Calculated properties

| formula | symmetry | case | theory | result |
|---|---|---|---|---|
| Ta3N5 | Imm2 | +3% biaxial strain in (001), no Poisson relaxation | DFT-r2SCAN | average in-plane stress (σxx + σyy)/2 (tensile > 0) 15.32 GPa |
| CsPbIF2 | P4/mmm | - | DFT-PBE | mh* (harmonic average over directions) 0.298 m_0; Voigt–Reuss–Hill shear modulus 10.12 GPa; E_Hill 26.76 GPa; elastic constant C11 55.19 GPa; elastic constant C12 27.91 GPa |